Simulation summary

When a surface Ta atom (bonded to H and 5 N; 0.5 Å below the adsorbate-free surface's top heavy atom) beside reacted AsH3 (split into AsH2 (on Ta) and H (on Ta)) on distorted cubic TaN(100) without adsorbates (surface coverage 0.65 nm⁻²) is calculated with PBEsol ΔSCF on r2SCAN+rVV10 geometries (remark: its lab check passed, but had no case like this; the thin slab distorts; the surface is metastable, as it has a lower form; the slab is probably too thin, so it may be 0.4 eV off; other products may be lower), the Ta 4f7/2 CLS relative to the substrate component is -0.29 eV. When a Ta atom (in C10H30N5Ta; bonded to 5 N, and to O of the surface) of reacted Ta(NMe2)5 (split into C8H24N4Ta (on Ga and O) and C2H6N (on Ga)) on InGaZnO4 (amorphous, bare surface) (surface coverage 0.86 nm⁻²) is calculated with PBEsol ΔSCF on r2SCAN+rVV10 geometries (remark: not checked against measurements; one small patch, and a learned potential made the glass; other products may be lower; less sure for a transition metal in a compound), the core-level Ta 4f7/2 binding-energy shift (relative to Ta bonded to 5 N in gaseous Ta(NMe2)5) is 1.37 eV. When a Ta atom (bonded to 5 Cl, and to O of the surface) of intact adsorbed TaCl5 on Mo(110)-(2×1) with 0.5 ML of O in threefold hollow sites (surface coverage 0.89 nm⁻²) is calculated with r2SCAN ΔSCF on r2SCAN+rVV10 geometries (remark: not checked against measurements; at best metastable, as a reacted form is lower; less sure for a transition metal in a compound), the work-function-corrected Ta 4f7/2 binding energy shift vs. Ta with 5 bonded Cl neighbours in TaCl5 vapour (Φ of the adsorbate-free surface added) is -3.42 eV, the initial-state component of the Ta 4f7/2 XPS chemical shift with respect to Ta coordinated by 5 Cl in gaseous TaCl5, after addition of the adsorbate-free substrate's work function is 0.14 eV and the core-hole relaxation component of the tantalum 4f7/2 binding energy shift relative to Ta bonded to 5 Cl in an isolated TaCl5 molecule, vacuum-aligned by adding the work function of the adsorbate-free slab is -3.56 eV.